formula & space group & system & lab value & theory & remark & result \\
\hline
wolframite-type scandium orthoniobate (001) surface & - & 7.6 Å thin film & - & SevenNet-0+D3(BJ) (machine-learned potential) & - & surface energy 1.48 J/m2 \\
wurtzite MgTe & P63mc & (11-20) surface, 4.6 Å film & - & PBE & - & electron affinity 3.02 eV \\
tetragonal ZrHfGe$_2$O$_8$ & I-4 & gallium substituting for germanium (Ga$_\text{Ge}$) (site 1 of 2), 1/4 substitution & - & PBE & - & calculated gap between filled and empty levels 0.000 eV \\
tetragonal AlNiCo$_2$ & I4/mmm & cadmium substituting for aluminum (Cd$_\text{Al}$), 11.1% Cd doping & - & PBE & - & density of states within about 0.4 eV of the Fermi level 1.132 states/eV per atom; spin polarisation near the Fermi level -66.82 %; net spin moment of the cell 29.05 μB; largest spin moment on one atom 1.460 μB \\
MgZn2O3 & P3m1 & N substituting for O (next to 3 Mg and 1 Zn), 1 in 12 & - & mBJ & - & net spin moment of the cell 1 μB; largest spin moment on one atom 0.630 μB \\
monoclinic ZrHf$_2$S$_2$Se$_2$Te$_2$ & C2 & - & - & rVV10 & - & energy of mixing from Hf3S2Se2Te2 and Zr3S2Se2Te2 in the C2 structure 0.431 meV/atom \\
rhombohedral GeBi$_2$Te$_4$ & R-3m & two-dimensional crystal, 1-layer-thick film & - & rev-vdW-DF2 & - & electron affinity 4.38 eV \\
monoclinic AlGaS$_3$ & Cc & - & - & PBEsol & - & lowest optical phonon at the zone centre (negative if imaginary) 73.36 cm⁻¹; mean electronic relative permittivity 5.663; long-wavelength refractive index (mean over directions) 2.380 \\
α-MoO3 & Pnma & sheet, 2 layers & - & rev-vdW-DF2 & - & hole mass (harmonic mean over directions) 1.195 m_e \\
orthorhombic TaTi (010) surface & Cmmm & 9.3 Å thin film & - & vdW-DF-cx & doubtful: it includes the strain energy of another functional's geometry & surface energy 2.42 J/m2 \\
monoclinic yttrium orthoniobate (YNbO$_4$) & P2/c & (001)-oriented surface, 10.6 Å thin film & - & PBE & - & surface energy 0.82 J/m2 \\
orthorhombic barium metatitanate (BaTiO$_3$) & Pmm2 & neutral vacant titanium site (Va$_\text{Ti}$), 30-atom simulation cell, +1.5% equibiaxial strain parallel to (100) & - & PBEsol & - & largest spin moment on one atom 0.364 μB \\
rhombohedral Zn$_2$NCl & R3m & two-dimensional crystal, 2 layers thick & - & PET-OMat-S+D3(BJ) (machine-learned potential) & - & cleavage energy 0.36 J/m2 \\
Ti4PdPt3SnSi3 & R3m & - & - & rVV10 & doubtful: it includes the strain energy of another functional's geometry & formation energy -0.72 eV/atom \\
Cu2Sb-type manganese aluminum germanide (001) surface & - & 5.8 Å thin film & - & PBEsol & - & magnetic moment 0.77 μB/atom \\
trigonal MoSeTe & P-3m1 & two-dimensional crystal, 1-layer-thick film & - & PET-OMat-S+D3(BJ) (machine-learned potential) & - & cleavage energy 0.56 J/m2 \\
rhombohedral Si$_5$C$_2$Ge$_2$Sn & R3m & boron substituting for carbon (B$_\text{C}$) (site 1 of 2), 25% B doping & - & LDA & - & density of states within about 0.4 eV of the Fermi level 0.212 states/eV per atom \\
monoclinic hafnium zirconate (HfZrO$_4$) & Pc & - & - & SevenNet-l3i5 (machine-learned potential) & - & volume 11.6 Å³/atom \\
orthorhombic MoWTa$_2$C$_4$ & Amm2 & - & - & PBEsol & - & density of states within about 0.4 eV of the Fermi level 0.529 states/eV per atom \\
löllingite (iron diarsenide) & - & - & band gap = 0.2 eV (marcasite/loellingite type, 300 to 550 K, thermal gap, from slope Eg/2kT, resistivity vs temperature) & PBEsol & - & calculated band gap 0.25 eV \\
trigonal Sn$_6$AgCuAu$_4$ & P3m1 & - & - & MACE-MPA-0 (machine-learned potential) & - & transverse speed of sound in a polycrystal 1.225 km/s; elastic Debye temperature 144.7 K \\
monoclinic AlGa$_2$InP$_4$ & C2 & - & - & PBE & - & energy of mixing from In3AlP4 and Ga3AlP4 in the I-42m structure 11.40 meV/atom \\
cubic Ag2O & Pn-3m & - & band gap = 1.46 eV & HSE06 & - & calculated band gap 1.13 eV \\
quartz-type germanium(IV) oxide & - & neutral vacant germanium site (Va$_\text{Ge}$), cell size N$_{atoms}$ = 27 & - & HSE06@PBE & - & calculated gap between filled and empty levels 2.115 eV; net spin moment of the cell 4 μB; largest spin moment on one atom 0.615 μB \\
chalcopyrite copper indium selenide (110) surface & I-42d & 4.1 Å thin film & CuInSe2 (chalcopyrite, I-42d): electron affinity = 4.58 eV (300 K) & PBE+D3(BJ) & - & electron affinity 3.79 eV \\
Sc2GaN3 & P-3m1 & (10-10) surface, 10.8 Å film & - & PBEsol & - & calculated band gap 1.07 eV \\
monoclinic WNb$_3$O$_8$ & C2/m & - & - & PBEsol & - & volume 11.5 Å³/atom \\
monoclinic Sn$_2$VS$_6$ & C2/m & two-dimensional crystal, 1-layer-thick film & - & r2SCAN+rVV10 & - & work function 6.34 eV \\
hexagonal BiBaNa (10-10) surface & P-62m & 7.4 Å thin film & - & PBEsol & - & ionization potential 2.88 eV \\
tetragonal carborundum (SiC) & I4/mmm & neutral vacant carbon site (Va$_\text{C}$), 32-atom simulation cell, +2% equibiaxial strain parallel to (001) & - & GFN1-xTB (tight binding) & - & density of states within about 0.4 eV of the Fermi level 0.169 states/eV per atom \\
tetragonal PdCuFe$_2$N & P4/mmm & - & - & PBEsol & - & density of states within about 0.4 eV of the Fermi level 0.754 states/eV per atom; spin polarisation near the Fermi level -69.75 %; largest spin moment on one atom 2.410 μB \\
orthorhombic NiFe$_2$MnB$_2$ & Fmm2 & - & - & PBEsol & - & lattice constant a 4.176 Å; lattice constant b 7.078 Å; lattice constant c 7.056 Å \\